DFT results

r2SCAN meta-GGA gives ZrAgGa2 (space group P4/mmm) (at 4.5 GPa) (remark: without LO-TO splitting) a highest Γ-point phonon frequency of 237 cm-1.
HSE06 hybrid DFT gives YPd7 (space group Fm-3m) (remark: without LO-TO splitting) a highest Γ-point phonon frequency of 198 cm-1.
CHGNet 0.3.0 (machine-learned potential) gives PtCoO2 delafossite (remark: without LO-TO splitting) a highest Γ-point phonon frequency of 474 cm-1. Experiment gives it a highest zone-centre phonon of 728 cm⁻¹ (delafossite, A1g, highest of Raman-active modes only, Raman scattering).
r2SCAN+D3(BJ)-ATM gives ZnCd2C3N6 (space group C2/m) (+2% biaxial strain in the (010) plane) (remark: without LO-TO splitting) a highest Γ-point phonon frequency of 2034 cm-1.
r2SCAN meta-GGA predicts that hcp Fe (space group P63/mmc) (-1.5% biaxial strain in the (11-20) plane) (remark: without LO-TO splitting) has a highest Γ-point phonon frequency of 366 cm-1.
HISS predicts that LuTiNO2 (space group I212121) (remark: without LO-TO splitting) has a highest Γ-point phonon frequency of 936 cm-1.
PET-OMAD-S (machine-learned potential) gives Sr3SSe2 (space group Immm) (remark: without LO-TO splitting) a highest Γ-point phonon frequency of 202 cm-1.
MACE-MPA-0 (machine-learned potential) predicts that PbZn3STe3 (space group R3m) (on the lattice of HgZn3STe3) (remark: without LO-TO splitting) has a highest Γ-point phonon frequency of 288 cm-1.